First-principles data

Formula & Symmetry & Functional & Strongest infrared line [cm-1] & Strongest infrared line's intensity [km/mol] & Total infrared intensity [km/mol] & Highest polar longitudinal frequency [cm-1] \\
\hline
Sr$_{2}$Cu$_{2}$SeSF$_{2}$ & P4mm, #99 & r2SCAN & 238 & 535 & 1981 & 391 \\
Tb3FeGaS7 & P63 & r²SCAN and HSE06 & 198 & 1878 & 5331 & 403 \\
sodium calcium tantalum oxide Na$_{2}$Ca$_{3}$Ta$_{2}$O$_{9}$ & R32, #155 & r2SCAN & 651 & 1659 & 11391 & 827 \\
BaAl4O7 & C2/c & r2SCAN & 742 & 1239 & 7610 & 1019 \\
cesium manganese chloride CsMn$_{4}$Cl$_{9}$ & I4$_{1}$/a, #88 & r²SCAN+U+rVV10 and HSE06 & 202 & 691 & 2207 & 290 \\
CuAlTeSe & Cc, #9 & r2SCAN & 335 & 239 & 910 & 363 \\
Sr$_{2}$FeO$_{3}$Cl & P4/nmm, #129 & r²SCAN+U and HSE06 & 303 & 1869 & 4489 & 687 \\
silver copper manganese oxide Ag$_{2}$CuMnO$_{4}$ & P2/m, #10 & r²SCAN+U and HSE06 & 469 & 1474 & 4882 & 712 \\
MgCoSiO4 & Pnma & r²SCAN+U and HSE06 & 859 & 768 & 4311 & 1063 \\
CuC$_{3}$NH$_{4}$I & P$\bar{1}$, #2 & r²SCAN+rVV10 and r²SCAN & 1512 & 146 & 657 & 3161 \\
Cd$_{4}$Be$_{3}$Si$_{3}$O$_{12}$Se & P$\bar{4}$3n, #218 & r2SCAN & 915 & 4481 & 16090 & 1011 \\
barium pentatitanate (BaTi$_{5}$O$_{11}$) & P2$_{1}$/c, #14 & r2SCAN & 212 & 1872 & 29856 & 866 \\
VRuAs & F-43m & r2SCAN & 259 & 2979 & 3491 & 337 \\
BaSrMgSi$_{2}$O$_{7}$ & P2$_{1}$, #4 & r2SCAN & 981 & 1435 & 7012 & 1064 \\
CuBSe$_{2}$ & Pna2$_{1}$, #33 & r2SCAN & 495 & 212 & 779 & 629 \\
PbZrO3 & Pbam & r2SCAN & 197 & 835 & 7082 & 753 \\